Task: estimate the r2SCAN+SOC result for BiNb6Sb in Pm-3.
Answer: density of states N(E) averaged over approximately E_F ± 0.4 eV 0.592 states/eV per atom

Q: What does MACE-MPA-0 (machine-learned potential) give for Sn2GeSiO8 in Imm2?
A: The enthalpy of formation is -1.97 eV per atom.

Q: What does DFT (LDA) give for Cd2SSe in Pmn2_1?
A: The lattice parameter a is 4.163 Å, the unit-cell edge length b is 7.225 Å and the cell length c is 6.793 Å.

Task: estimate the DFT (LDA) result for a Ta_Ti center in Al4CuTi in P4/nmm (1 in every 4 substituted) (remark: doubtful: it includes the strain energy of another functional's geometry).
Answer: energy of substitution 0.59 eV

Task: estimate the HSE06@PBE result for BiSbI6 in R3.
Answer: calculated E_g (direct) 2.730 eV

Task: estimate the PET-OMat-S (machine-learned potential) result for MoTiSi2 in P2_1/m (remark: doubtful: it relaxed to a cell whose proportions differ from the given one's by over 8%).
Answer: polycrystalline shear modulus in the Voigt-Reuss-Hill approximation 91.42 GPa, VRH Young's modulus 234.0 GPa, polycrystalline Poisson's ratio ν (Hill average) 0.280, aggregate compressional wave velocity V_P 7.220 km s⁻¹, speed of sound (shear waves, polycrystal) 3.993 km s⁻¹ and Debye temperature Θ_D from the average sound velocity 543.4 K

Q: What does DFT-PBEsol give for orthorhombic PtSi in Pnma (under -2% of biaxial strain in the (001) plane)?
A: The density of states N(E) averaged over approximately E_F ± 0.4 eV is 0.251 states/eV per atom.

Q: What does WC give for the (11-20) surface of MnSb in P63/mmc (8.0 Å film) (remark: doubtful: it includes the strain energy of another functional's geometry)?
A: The surface formation energy is 1.13 J/m^2.

Q: What does HSE06@PBE give for a 2D form of SnF4 in I4/mmm (N = 3 layers)?
A: The calculated bandgap is 5.93 eV.

Q: What does r2SCAN+rVV10 give for the (110) facet of rutile TiO2 in P4_2/mnm (thickness t = 13.0 Å) (remark: doubtful: it includes the strain energy of another functional's geometry)?
A: The surface formation energy is 0.88 J/m^2.
As measured, TiO2 (rutile, P42/mnm) has a mean surface energy of 2.2 J/m² (anhydrous surface).

Q: What does DFT-r2SCAN give for a neutral V_Ge center in hexagonal-diamond Ge (48-site supercell, all Δμ = 0 relative to the elemental phases)?
A: The defect formation enthalpy ΔH_f is 2.70 eV.
Measurements on Ge (diamond cubic, Fd-3m) find a vacancy formation energy of 2 eV (approximate, charged vacancies, quenching).

Q: What does rev-vdW-DF2 give for a neutral Mo_S center in Mo2SSe2Te in P3m1 (calculated in a cell of 24 atoms)?
A: The total magnetization of the cell is 2 μB and the maximum spin magnetic moment on a single atom is 1.566 μB.